Simulation summary

Formula, Space group, Theory, Atomic volume [Å^3/atom]
Ti2Co3RhIn2, No. 132, r²SCAN, 14